Simulation summary

At the GW (G0W0 from PBEsol) level, Br4 C2 S2 (P2<sub>1</sub>/c, #14) shows a calculated energy band gap of 3.97 eV.
At the DFT (PBEsol) level, La1 Mg6 Zr1 (P4/mmm, #123) shows an elastic modulus C<sub>33</sub> of 67.06 GPa, an elastic modulus C<sub>44</sub> of 44.41 GPa, a Poisson's ratio (Hill) of 0.226, a longitudinal acoustic velocity (polycrystalline average) of 5.059 km/s, a v<sub>t</sub> (polycrystal) of 3.011 km/s and a Θ<sub>D</sub> (elastic) of 346.6 K.
At the PET-MAD-S 1.6 (machine-learned potential) level, TaNb2RuN4 (P3m1) (remark: without LO-TO splitting) shows a highest-frequency Γ mode without LO–TO splitting of 639 cm^-1.
According to DFT (PBEsol), Al1 Ga2 Ni2 (P-3m1, #164) (+1% biaxial strain in the (0001) plane, other dimensions held) has a lowest ω<sub>opt</sub>(Γ) (< 0 if imaginary) of 142.5 cm^-1.
According to HSE06 hybrid DFT, Cl6 Mn1 Na2 Sn1 (R3, #146) has a largest on-site spin moment of 4.620 μB.
According to PET-OMat-S+D3(BJ) (machine-learned potential), Ga5PSb4 (I-4) has an E<sub>f</sub> of -0.14 eV per atom.
According to PBEsol+SOC, F1 I3 K2 V1 (Immm, #71) has a largest on-site spin moment of 2.629 μB and a highest atom-resolved orbital moment m<sub>L</sub> in absolute value of 0.032 μB.
At the DFT (PBEsol) level, Nb1 Ni2 Si2 (Fmmm, #69) shows a V/N of 12.7 Å^3/atom.
According to r2SCAN meta-GGA, Ba2 Hf1 S4 (I4/mmm, #139) (-0.75% biaxial strain in the (001) plane) has a lowest ω<sub>opt</sub>(Γ) (< 0 if imaginary) of 60.20 cm^-1, a mean electronic dielectric constant ε<sub>∞</sub> of 6.155 and an orientationally averaged refractive index in the long-wavelength limit of 2.481.
At the AK13 level, chalcopyrite copper indium telluride (+1.8% shear strain between [110] and [001]) shows a calculated energy band gap of 0.70 eV. Experiment gives unstrained CuInTe2 (chalcopyrite, I-42d) a band gap of 0.95 eV (298 K).
According to optB88-vdW, Ca2SnTe3 (P-3m1) has a V/N of 33.1 Å^3/atom.
According to MACE-MPA-0 (machine-learned potential), InAl2BAs4 (P3m1) has a bulk elastic modulus of 70 GPa.
According to DFT (PBEsol), C1 Ge9 (R3m, #160) (remark: without LO-TO splitting) has a highest-frequency Γ mode without LO–TO splitting of 620 cm^-1.
At the DFT-LDA level, As1 Bi2 Ga1 In2 (Imm2, #44) (on the lattice of In2GaAsSb2) shows a density of states N(E) averaged over approximately E<sub>F</sub> ± 0.2 eV of 0.104 states/eV per atom.
At the DFT (PBEsol) level, W3Mo3SnGe (R3) (remark: without LO-TO splitting) shows a highest-frequency Γ mode without LO–TO splitting of 253 cm^-1.
At the Stillinger-Weber (force field) level, Cd1 Se4 Zn3 (R3m, #160) (-2.4% biaxial strain in the (11-20) plane) shows a lowest ω<sub>opt</sub>(Γ) (< 0 if imaginary) of 49.42 cm^-1.